When Mn3P2 (R32) is calculated with r²SCAN, the maximum local magnetic moment is 3.81 Bohr magnetons, the spontaneous magnetization is 0.00 T and the energy change from FM to the most stable non-FM ordering is -277 meV per magnetic atom. When BiHfTaO6 (Pna2_1, No. 33) is calculated with HSE, the modulus of elasticity (HSE06) is 169 GPa, the HSE06 shear modulus G is 71 GPa, the HSE06 bulk modulus is 91 GPa and the Z_ac is 41.4 MRayl. We ran HSE on CaBe5P4 (P2/m) and found that its theoretical E_gap is 1.1 eV. When Zr5FeAu2 (P4mm, No. 99) is calculated with r²SCAN, the crystallographic density D_x is 9.41 g/cc, the energy above the convex hull of competing phases is 56 meV/atom, the cohesive energy is 5.32 eV atom⁻¹ and the DOS at E_F is 0.54 per eV per atom.